Computed values

With rSCAN, we obtain for C₃Ge₃NbSi₅ (space group P3m1) (remark: doubtful: it includes the strain energy of another functional's geometry) an E_form of 0.2 eV/atom.